First-principles data

Task: estimate the r2SCAN meta-GGA result for MgTi2O5 (#15).
Answer: shear modulus 89 GPa and Young modulus 229 GPa
Measurements on MgTi2O5 (Cmcm) find a Young's modulus of 250 GPa (298 K).

Task: estimate the strained cells' stresses (r²SCAN+rVV10) result for MgCd4S5 (I-4).
Answer: longitudinal elastic constant supplied to AMSET 85 GPa

Task: estimate the a model fitted to full electron-phonon transport (PBEsol, on bands fitted to HSE06's, with spin-orbit coupling) result for Ga2AlN3 (#36) (carriers: holes).
Answer: maximum p-type power factor (direction-averaged, from a model fitted to full matrix elements) 29 μW/(cm K²)

Q: What does r2SCAN meta-GGA give for Zr3Sn (#221)?
A: The magnetic moment is 0.00 μ_B/atom.

Task: estimate the Meep, on r²SCAN result for Nb4Cr2Si5 (#72).
Answer: WGP extinction ratio at 365 nm 36.7 dB and wire-grid polarizer transmittance at 365 nm 64 %

Q: What does HSE06 hybrid DFT give for BiSe2 (C2/m)?
A: The theoretical minimum direct energy gap is 1.30 eV.

Q: What does r2SCAN meta-GGA give for TaWB (#63)?
A: The spectral bandwidth of optical hyperbolicity is 0.00 eV, the CIELAB chroma is 2, the CIE 1976 lightness (L*) is 77, the CIE a* is 1, the color coordinate b* is 2 and the lowest plasma energy E_p over electric-field directions is 4.51 eV.

Q: What does HSE06 hybrid DFT give for CaBr4 (#2)?
A: The theoretical minimum direct energy gap is 3.03 eV and the theoretical band gap including spin-orbit coupling is 2.92 eV.

Q: What does r2SCAN meta-GGA give for the (212) facet of V12CrSi3 (#47)?
A: The workfunction is 4.02 eV.

Q: What does r2SCAN meta-GGA give for CaCdW2O8 (I-4)?
A: The E_form is -2.46 eV per atom.

Q: What does r2SCAN meta-GGA give for the (21-30) surface of K6PbSe4 (P63mc)?
A: The surface formation energy is 0.25 J/m^2.

Task: estimate the r2SCAN meta-GGA result for trirutile MgSb2O6.
Answer: theoretical Kane energy E_P of the lowest direct interband transition 0.00 eV

Q: What does r2SCAN meta-GGA give for ZnAlPS (#160) (spin-unpolarized)?
A: The E_form is -0.86 eV per atom.

Task: estimate the r²SCAN+rVV10 result for Zr4TaC4 (I4/m).
Answer: middle principal plasma frequency normalised by the highest 1, fraction of incident solar radiation absorbed by a flat surface 51 %, T_vis (daylight, 10 nm thick film) 31 %, localized surface plasmon resonance quality factor −ε_1/ε_2 at 633 nm 0.00, reflectance (633 nm) 46 % and reflectance contrast between polarisations at 633 nm 6 points

Task: estimate the r2SCAN meta-GGA result for the (101) facet of DyMnFe (#74).
Answer: surface formation energy 1.53 J/m^2

Q: What does Boltzmann equation in the hybrid HSE06 give for Ca2Mn3O8 (#12) (remark: without scattering by spins)?
A: The anisotropy factor κ_lat(max)/κ_lat(min) at T = 300 K from the BTE with the HSE06 hybrid functional is 1.77, the lattice thermal conductivity along the least conductive direction at 300 K (BTE, HSE06) is 11.99 W/(m K), the average lattice thermal conductivity at 300 K from the Boltzmann transport equation (HSE06) is 17.06 W/(m K) and the orientation-averaged phonon thermal conductivity at 300 K for a crystallite size of 50 nm, calculated with the HSE06 hybrid functional is 7.9 W/(m K).